Within r²SCAN+rVV10, rhombohedral CuInAl₄S₈ (space group R3m, #160) is found to have a net magnetic moment of 0.00 μB per atom.

orthorhombic LiCaMg (space group Imma, #74) was studied in DFT (PBEsol), where its density equals 1.46 g/cm³ and its states at Fermi level equals 0.74 per eV per atom.

triclinic Na₃Sc(BO₃)₂ (space group P1̄, #2) was studied in HSE06 hybrid DFT, where its calculated least direct gap equals 5.49 eV.

orthorhombic RbLiCoH₅ (space group Pmmm, #47) was studied in r2SCAN meta-GGA, where its formation energy equals -0.21 eV per atom.